{"formula": "bare TiN(100)", "case": "Mo(CO)6 adsorbed on a full inhibitor layer of bis(dimethylamino)dimethylsilane (bound by SiMe2(NMe2)2 → SiC4H12N* + C2H6N*; 1.1 per nm²), less one molecule per cell,, 1.78 nm² cell", "xc": "optB88-vdW//r2SCAN+rVV10", "remark": "not checked against measurements; its electronic state is in doubt", "adsorption energy for molecular (undissociated) adsorption, negative if favourable [eV]": -1.55}
{"formula": "SiOCH, modeled as methylated amorphous SiO2 with 2.8 Si-CH3 and 1.4 OH per nm²", "case": "reaction O-H* + NiCp2 → O-Ni(C5H5)* + CpH (NiCp2 = bis(cyclopentadienyl)nickel), 1.45 nm² cell, gas at 10 Pa", "xc": "transition-state theory on rev-vdW-DF2//r2SCAN+rVV10", "remark": "this method missed its lab check on sticking probabilities; its electronic state is in doubt; one patch of a glass that a learned potential made; the slab may have a lower form", "decadic logarithm of the reverse reaction rate constant, k in s⁻¹, at 250 °C": 9.1}
{"formula": "hydroxylated m-HfO2(-111) (2.3 terminal OH/nm², 2.3 bridging OH/nm²)", "case": "reaction O-H* + Ru(dmbd)(CO)3 → O-Ru(CO)3(dmbd·H)* (Ru(dmbd)(CO)3 = tricarbonyl(2,3-dimethylbutadiene)ruthenium), 1.31 nm² cell, gas at 10 Pa", "xc": "transition-state theory on ωB97M-V//r2SCAN+rVV10", "remark": "r2SCAN+rVV10 missed its lab check on sticking probabilities; a lower path may exist; with estimated vibrations", "log10 of the rate constant from the adsorbed state in s⁻¹ at 250 °C": -5.4}
{"formula": "clean (0001) facet of Ru", "case": "bis(2,4-dimethylpentadienyl)ruthenium adsorbed on a full inhibitor layer of (dimethylamino)trimethylsilane (bound by SiMe3(NMe2) → SiC5H14N* + ½ H2; 1.9 per nm²), 1.57 nm² cell", "xc": "transition-state theory on r2SCAN+rVV10", "remark": "not checked against measurements; with estimated vibrations", "common logarithm of k_des in s⁻¹ for the molecularly adsorbed species leaving intact at 150 °C": 11.9}
{"formula": "bare W(110)", "case": "reaction [C4H10Si]H* + Hf(NMe2)4 → [C4H10Si]Hf(NMe2)3* + HNMe2 (Hf(NMe2)4 = tetrakis(dimethylamido)hafnium) at a full inhibitor layer of butylsilane (bound by SiH3(nBu) → SiC4H11* + ½ H2; 4.7 per nm²), less one molecule per cell,, 1.48 nm² cell, gas at 10 Pa", "xc": "transition-state theory on r2SCAN+rVV10", "remark": "not checked against measurements; a higher saddle may lie on the way; an unconfirmed saddle; other bonds change too; the reference layer relaxed to a lower form; the true top may be higher; with estimated vibrations", "log10 of the prefactor of the reaction from the adsorbed state in s⁻¹ at 250 °C": 8.5}